DFT results

Crystal & Functional & Theoretical band gap in the photodiode [eV] \\
\hline
lanarkite-type Pb$_{2}$O(SeO$_{4}$) & HSE06, with r2SCAN's spin-orbit correction & 3.61 \\